compound, space group, case, theory, result
Rh₃CuAl₄, P4/mmm, -, PBEsol+DMFT, long-time d-shell moment in the paramagnet (maximum over sites) 0.037 Bohr magnetons; largest instantaneous d-electron local moment 1.112 Bohr magnetons; m*/m_band 1.058
HfNiGe, Pnma, -, PBEsol+DMFT, long-time d-shell moment in the paramagnet (maximum over sites) 0.032 Bohr magnetons; largest instantaneous d-electron local moment 1.010 Bohr magnetons; m*/m_band 1.157
Ni₂CuGa₃, P3̄m1, in the unit cell of Ni₂CuAl₃, PBEsol+DMFT, long-time d-shell moment in the paramagnet (maximum over sites) 0.023 Bohr magnetons; largest instantaneous d-electron local moment 0.944 Bohr magnetons; m*/m_band 1.127
Mg₂CoSn, P6₃/mmc, +2% strain applied along the [112̄0] axis, PBEsol+DMFT, long-time d-shell moment in the paramagnet (maximum over sites) 0.213 Bohr magnetons; largest instantaneous d-electron local moment 1.322 Bohr magnetons; m*/m_band 1.381
Y₃RhIn₂Al₃, P6̄2m, -, PBEsol+DMFT, long-time d-shell moment in the paramagnet (maximum over sites) 0.029 Bohr magnetons; largest instantaneous d-electron local moment 1.173 Bohr magnetons; m*/m_band 1.009
TaPd, P4/nmm, -0.8% strain applied along the [100] axis, PBEsol+DMFT, long-time d-shell moment in the paramagnet (maximum over sites) 0.000 Bohr magnetons; largest instantaneous d-electron local moment 0.820 Bohr magnetons; m*/m_band 1.008
CaTi₂Ir₂, I4/mmm, -, PBEsol+DMFT, long-time d-shell moment in the paramagnet (maximum over sites) 0.139 Bohr magnetons; largest instantaneous d-electron local moment 1.589 Bohr magnetons; m*/m_band 1.113
MoAlSi, P3₂12, -, PBEsol+DMFT, long-time d-shell moment in the paramagnet (maximum over sites) 0.148 Bohr magnetons; largest instantaneous d-electron local moment 1.730 Bohr magnetons; m*/m_band 1.109
PdP₂, C2/c, -0.8% strain applied along the [001] axis, PBEsol+DMFT, long-time d-shell moment in the paramagnet (maximum over sites) 0.015 Bohr magnetons; largest instantaneous d-electron local moment 0.770 Bohr magnetons
MnCo₄Tl₂In, Pmmm, -, PBEsol+DMFT, long-time d-shell moment in the paramagnet (maximum over sites) 3.593 Bohr magnetons; largest instantaneous d-electron local moment 3.739 Bohr magnetons
Mg₂NiN₂, C2/m, ε_biax = +3% in the (001) plane, PBEsol+DMFT, long-time d-shell moment in the paramagnet (maximum over sites) 0.057 Bohr magnetons; largest instantaneous d-electron local moment 1.056 Bohr magnetons; m*/m_band 1.252
V₃ZrS₅Te₃, P3m1, in the unit cell of Hf₃ZrS₅Te₃, PBEsol+DMFT, long-time d-shell moment in the paramagnet (maximum over sites) 1.504 Bohr magnetons; largest instantaneous d-electron local moment 2.172 Bohr magnetons; m*/m_band 2.683
hcp Ti, -, -, PBEsol+DMFT, long-time d-shell moment in the paramagnet (maximum over sites) 0.140 Bohr magnetons; largest instantaneous d-electron local moment 1.680 Bohr magnetons; m*/m_band 1.212
B2 NiMn, Pm3̄m, -0.8% strain applied along the [110] axis, PBEsol+DMFT, long-time d-shell moment in the paramagnet (maximum over sites) 3.630 Bohr magnetons; largest instantaneous d-electron local moment 3.763 Bohr magnetons
Mn₂OsSn, F4̄3m, -, PBEsol+DMFT, long-time d-shell moment in the paramagnet (maximum over sites) 3.567 Bohr magnetons; largest instantaneous d-electron local moment 3.730 Bohr magnetons
Ta₂V₂CN, P3m1, in the unit cell of Ta₂Nb₂CN, PBEsol+DMFT, long-time d-shell moment in the paramagnet (maximum over sites) 0.367 Bohr magnetons; largest instantaneous d-electron local moment 1.951 Bohr magnetons; m*/m_band 1.326
HfMo₃N₄, Pm3̄m, in the unit cell of HfTi₃N₄, PBEsol+DMFT, long-time d-shell moment in the paramagnet (maximum over sites) 0.244 Bohr magnetons; largest instantaneous d-electron local moment 1.694 Bohr magnetons; m*/m_band 1.238
Zr₃Ti₃CuSe₂, P6̄2m, -, PBEsol+DMFT, long-time d-shell moment in the paramagnet (maximum over sites) 0.136 Bohr magnetons; largest instantaneous d-electron local moment 1.640 Bohr magnetons; m*/m_band 1.133
V₂MoTe₆, C2/m, -2.25% strain applied along the [010] axis, PBEsol+DMFT, long-time d-shell moment in the paramagnet (maximum over sites) 0.295 Bohr magnetons; largest instantaneous d-electron local moment 1.929 Bohr magnetons; m*/m_band 1.224
Fe₂IrZn, P4/mmm, -, PBEsol+DMFT, long-time d-shell moment in the paramagnet (maximum over sites) 2.316 Bohr magnetons; largest instantaneous d-electron local moment 2.602 Bohr magnetons
L12 Mn₃Ge, Pm3̄m, -1.2% strain applied along the [001] axis, PBEsol+DMFT, long-time d-shell moment in the paramagnet (maximum over sites) 2.855 Bohr magnetons; largest instantaneous d-electron local moment 3.209 Bohr magnetons
TiPd₂Zn, I4/mmm, -, PBEsol+DMFT, long-time d-shell moment in the paramagnet (maximum over sites) 0.233 Bohr magnetons; largest instantaneous d-electron local moment 1.658 Bohr magnetons; m*/m_band 1.208
LaRh2Zn3, P6/mmm, -, PBEsol+DMFT, long-time d-shell moment in the paramagnet (maximum over sites) 0.042 Bohr magnetons; largest instantaneous d-electron local moment 1.071 Bohr magnetons; m*/m_band 1.051
MnAgZnIn, P4mm, -0.75% strain applied along the [110] axis, PBEsol+DMFT, long-time d-shell moment in the paramagnet (maximum over sites) 3.301 Bohr magnetons; largest instantaneous d-electron local moment 3.473 Bohr magnetons